{"formula": "VMn2", "sg": "Fd-3m", "xc": "MACE-MPA-0 (machine-learned potential)", "shear modulus (Hill average) [GPa]": 77.62, "Young's modulus (Hill average) [GPa]": 206.0, "elastic constant C11 [GPa]": 292.3, "elastic constant C12 [GPa]": 151.3, "elastic constant C44 [GPa]": 82.77, "Poisson's ratio (Hill average)": 0.327}